Calculated properties

Within MACE-MPA-0 (machine-learned potential), cubic ZrTi3N4 [No. 221] (+2% [001] uniaxial strain) is found to have a strain energy E_s of 5.236 meV per atom and a longitudinal stress in uniaxial tension (+) or compression (−) of 7.750 GPa. Within PET-MAD-S 1.6 (machine-learned potential), PdNiGe2 [Pmc21] (-4.5% biaxial strain in the (001) plane, other dimensions held) is found to have a strain energy E_s of 57.16 meV per atom and a direction-averaged in-plane stress σ_ip (positive for tension) of -15.66 GPa. Within PET-OMAD-S (machine-learned potential), a two-dimensional crystal of HfPtSe2Te2 (both in-plane lattice constants changed by +1.5%) is found to have a strain energy E_s of 3.553 meV per atom and an average in-plane stress (tensile positive) of 0.937 N/m. rock-salt strontium monotelluride (-1.2% [001] uniaxial strain) was studied in SevenNet-0 (machine-learned potential), where its strain energy E_s equals 0.966 meV per atom and its longitudinal stress in uniaxial tension (+) or compression (−) equals -0.694 GPa. Within PET-OMat-S (machine-learned potential), monoclinic HfW2Ti5C8 [No. 12] (shear strain of +3.38% between the [010] and [001] directions) is found to have a strain energy E_s of 7.005 meV per atom and a τ of 6.274 GPa. Within PET-OMAD-S (machine-learned potential), TaNbCN [P3m1] (-1.2% biaxial strain in the (0001) plane) is found to have a strain energy E_s of 2.979 meV per atom and a direction-averaged in-plane stress σ_ip (positive for tension) of -2.975 GPa. Ge2Si3O10 [C2] (+1% biaxial strain in the (001) plane, other dimensions held) was studied in rigid-ion Morse (force field), where its strain energy E_s equals 2.603 meV per atom and its direction-averaged in-plane stress σ_ip (positive for tension) equals 1.715 GPa. hexagonal VMoN2 [No. 194] (under biaxial strain of -0.8% in the (0001) plane) was studied in MACE-MPA-0 (machine-learned potential), where its strain energy E_s equals 2.697 meV per atom and its direction-averaged in-plane stress σ_ip (positive for tension) equals -5.867 GPa. Within GFN1-xTB (tight binding), rhombohedral Ti3V2CN4 [No. 160] (shear strain of +1.8% between the [0001] and [1-100] directions) is found to have a strain energy E_s of 0.906 meV per atom and a τ of 1.890 GPa. Within DFT (PBEsol), InGa3O6 [Cm] (+1% biaxial strain in the (010) plane) is found to have a strain energy E_s of 1.254 meV per atom and a direction-averaged in-plane stress σ_ip (positive for tension) of 2.076 GPa. Within Stillinger-Weber (force field), zinc-blende ZnSe [F-43m] (-0.75% biaxial strain in the (110) plane) is found to have a strain energy E_s of 0.850 meV per atom and a direction-averaged in-plane stress σ_ip (positive for tension) of -0.802 GPa. Within SevenNet-l3i5 (machine-learned potential), tetragonal perovskite barium titanium oxide (uniaxial strain ∥ [110]: +2.4%, transverse dimensions constant) is found to have a strain energy E_s of 6.618 meV per atom and a longitudinal stress in uniaxial tension (+) or compression (−) of 6.436 GPa. Within GFN1-xTB (tight binding), orthorhombic Ti2VC3 [No. 71] (under biaxial strain of +0.5% in the (100) plane) is found to have a strain energy E_s of 0.605 meV per atom and a direction-averaged in-plane stress σ_ip (positive for tension) of 2.259 GPa. Within DFT (PBE), orthorhombic LuSc2N3 [No. 71] (+2.4% [001] uniaxial strain) is found to have a strain energy E_s of 7.331 meV per atom and a longitudinal stress in uniaxial tension (+) or compression (−) of 8.044 GPa. Within MEAM (force field), Mn3Fe5 [Cmm2] (+6.75% shear strain between [100] and [001]) is found to have a strain energy E_s of 15.01 meV per atom and a τ of 5.956 GPa. Within DFT (PBEsol), SiGe [P3m1] (+0.75% shear strain between [1-100] and [0001]) is found to have a strain energy E_s of 0.175 meV per atom and a τ of 0.354 GPa. Within DFT (PBEsol), HfZrO4 [P-4m2] (+1.2% uniaxial strain along [001]) is found to have a strain energy E_s of 1.292 meV per atom and a longitudinal stress in uniaxial tension (+) or compression (−) of 3.515 GPa. Within PET-OMat-S (machine-learned potential), a two-dimensional crystal of ZrTiSe4 (both in-plane lattice constants changed by -1.6%) is found to have a strain energy E_s of 4.395 meV per atom and an average in-plane stress (tensile positive) of -1.165 N/m. monoclinic PtPd2NiSi4 [No. 6] (under biaxial strain of +2% in the (001) plane) was studied in MACE-MPA-0 (machine-learned potential), where its strain energy E_s equals 7.040 meV per atom and its direction-averaged in-plane stress σ_ip (positive for tension) equals 3.836 GPa. tetragonal Ca4ZnO5 [No. 139] (-3% [001] uniaxial strain) was studied in DFT (PBE), where its strain energy E_s equals 7.660 meV per atom and its longitudinal stress in uniaxial tension (+) or compression (−) equals -6.226 GPa. SnGeO4 [I-4m2] (-1.2% uniaxial strain along [001]) was studied in rigid-ion Morse (force field), where its strain energy E_s equals 0.929 meV per atom and its longitudinal stress in uniaxial tension (+) or compression (−) equals -2.150 GPa. Within AM05, orthorhombic MgCd2SSe2 [No. 44] ((001)-plane biaxial strain: -3.6%, cell clamped out of plane) is found to have a strain energy E_s of 26.71 meV per atom and a direction-averaged in-plane stress σ_ip (positive for tension) of -4.619 GPa. Within DFT (PBE), tetragonal Mn6InGaC2 [No. 123] (under biaxial strain of -1.5% in the (001) plane) (remark: doubtful) is found to have a strain energy E_s of 8.134 meV per atom. Within SevenNet-0 (machine-learned potential), orthorhombic PtPdSi2 [No. 26] (under biaxial strain of +3.6% in the (010) plane) is found to have a strain energy E_s of 12.67 meV per atom and a direction-averaged in-plane stress σ_ip (positive for tension) of 3.599 GPa.